Computed values

We ran PBE0-D3(BJ)/SMD//B3LYP-D4 with no outer waters on the aqueous conversion of [WO2(C9H6NO)(OH)(H2O)] (distorted octahedral, singlet, ligand bound by 1 phenolic O and 1 ring N) to [WO2(C9H6NO)(OH)] (trigonal bipyramidal, singlet, ligand bound by 1 phenolic O and 1 ring N) (balanced by liquid water; ligand, in any protonation state: 8-hydroxyquinolinate) (remark: not checked against measurements) and found that its ΔG°(25 °C) is 6.5 kJ mol⁻¹.
We ran ωB97M-V/SMD//B3LYP-D4 with no outer waters on the aqueous conversion of [Ca(C2O4)(H2O)6] (dodecahedral, singlet, ligand bound by 2 carboxyl O) to [Ca(C2O4)(H2O)5] (pentagonal bipyramidal, singlet, ligand bound by 2 carboxyl O) (balanced by liquid water; ligand, in any protonation state: oxalate) (remark: not checked against measurements) and found that its ΔG°(25 °C) is -8.2 kJ mol⁻¹.
We ran ωB97M-V/SMD//B3LYP-D4 with 12 explicit outer waters and a learned potential's vibrations on the aqueous conversion of [HfF5(H2O)2]⁻ (pentagonal bipyramidal, singlet) to [HfF5(H2O)]⁻ (octahedral, singlet) (balanced with H2O(l)) (remark: not checked against measurements; unsure by about 10 kJ/mol) and found that its ΔG°(25 °C) is 8.0 kJ mol⁻¹.
We ran LC-ωPBE-D3(BJ)/SMD//B3LYP-D4 with no outer waters on the aqueous conversion of [CrF2(OH)3(H2O)]²⁻ (octahedral, quartet) to [CrF2(OH)3]²⁻ (square pyramidal, quartet) (balanced with H2O(l)) (remark: not checked against measurements) and found that its ΔG°(25 °C) is 12.7 kJ mol⁻¹.
When the aqueous conversion of [GaF4(H2O)2]⁻ (octahedral, singlet) to [GaF4(H2O)]⁻ (trigonal bipyramidal, singlet) (balanced by liquid water) is calculated with ωB97M-V/SMD//B3LYP-D4 with no outer waters (remark: not checked against measurements), the ΔG°(25 °C) is -4.5 kJ mol⁻¹.
When the aqueous conversion of [Cd(NO3)2(H2O)4] (pentagonal bipyramidal, singlet, ligand bound by 3 O) to [Cd(NO3)2(H2O)3] (pentagonal bipyramidal, singlet, ligand bound by 4 O) (balanced by liquid water; ligand, in any protonation state: nitrate) is calculated with ωB97M-V/SMD//B3LYP-D4 with 12 explicit outer waters and a learned potential's vibrations (remark: not checked against measurements; unsure by about 10 kJ/mol), the ΔG°(25 °C) is 9.0 kJ mol⁻¹.
We ran r2SCAN-D4/SMD//B3LYP-D4 with no outer waters on the aqueous conversion of [Mg(C2O4)(H2O)4] (octahedral, singlet, ligand bound by 2 carboxyl O) to [Mg(C2O4)(H2O)5] (octahedral, singlet, ligand bound by 1 carboxyl O) (balanced by liquid water; ligand, in any protonation state: oxalate) (remark: not checked against measurements) and found that its ΔG°(25 °C) is 26.6 kJ mol⁻¹.
We ran ωB97M-V/SMD//B3LYP-D4 with no outer waters on the aqueous conversion of [Cu(C2H5O7P2)(OH)(H2O)2]²⁻ (square pyramidal, doublet, ligand bound by 2 phosphoryl O, protonated at alcohol O and phosphoryl O) to [Cu(C2H5O7P2)(OH)(H2O)2]²⁻ (square planar, doublet, ligand bound by 1 phosphoryl O, protonated at alcohol O and phosphoryl O) (ligand, in any protonation state: 1-hydroxyethane-1,1-diphosphonate) (remark: not checked against measurements) and found that its ΔG°(25 °C) is 21.1 kJ mol⁻¹.